Q: What does r²SCAN+rVV10 give for Mo(CO)6 adsorbed on a full inhibitor layer of butylphosphonic acid (bound by BuPO3H2 + OH* → PC4H10O3* + H2O; 3.4 per nm²) on amorphous SiO2 with 4.1 OH per nm² (1.45 nm² cell) (remark: one patch of a glass that a learned potential made; the slab has a lower form)?
A: The shortest distance from the molecule's O to an inhibitor's H is 2.49 Å, the height of the precursor's Mo above the undisturbed layer's top heavy atom is -1.1 Å and the net Bader charge of the adsorbed molecule is -0.03 e.

Q: What does r²SCAN+rVV10 give for RuO4 adsorbed on a full inhibitor layer of butanethiol (bound by BuSH → C4H9S* + ½ H2; 6.1 per nm²) on bare Cu(111) (1.48 nm² cell) (remark: the adsorbed precursor is ionized, so this holds only at about one per cell)?
A: The shortest distance from the molecule's O to an inhibitor's H is 2.42 Å, the height of the precursor's Ru above the undisturbed layer's top heavy atom is 3.0 Å and the net Bader charge of the adsorbed molecule is -0.46 e.

Q: What does r²SCAN+rVV10 give for RuO4 adsorbed on a full inhibitor layer of butanethiol (bound by BuSH → C4H9S* + ½ H2; 5.7 per nm²) on bare Ru(0001) (1.57 nm² cell) (remark: it binds more strongly between the inhibitors; the adsorbed precursor is ionized, so this holds only at about one per cell)?
A: The shortest distance from the molecule's O to an inhibitor's H is 2.22 Å, the height of the precursor's Ru above the undisturbed layer's top heavy atom is 0.6 Å and the net Bader charge of the adsorbed molecule is -0.70 e.

Task: estimate the r²SCAN+rVV10 result for tricarbonyl(cycloheptatriene)molybdenum adsorbed on a full inhibitor layer of butylphosphonic acid (bound by BuPO3H2 → PC4H10O3* + ½ H2; 5.6 per nm²) on bare (100) face of TiN (cell footprint 1.78 nm²).
Answer: shortest distance from the molecule's O to an inhibitor's H 2.55 Å, height of the precursor's Mo above the undisturbed layer's top heavy atom 4.0 Å and net Bader charge of the adsorbed molecule -0.02 e